Compound  Space group  Method  Remark  Energy of formation [eV/atom]
In3As2Sb  I-4m2  PW91  doubtful: it includes the strain energy of another functional's geometry  -0.18